DFT results

Calculations on an O atom (of a hydroxyl; neighbours In at 2.17 Å (which has 5 O), Zn at 2.25 Å (5 O), In at 2.37 Å (5 O); H at 0.973 Å; 0.97 Å from the defect) at an O vacancy holding two H (charge +2; as one H on metal and a hydroxyl; the missing O was bonded to 1 In and 2 Zn; nearest metals Zn at 1.9 Å, Zn at 2.0 Å, In at 2.2 Å, Zn at 2.7 Å and Zn at 3.1 Å) in amorphous oxide with a metal composition of In:Ga:Zn = 5:1:6 with HSE06 on r2SCAN geometries (remark: such values missed their lab check; a learned potential made the glass; the sign means little, as η is near 1) yield a quadrupole coupling C_Q of ¹⁷O of -6.09 MHz and a field-gradient asymmetry η of 0.97.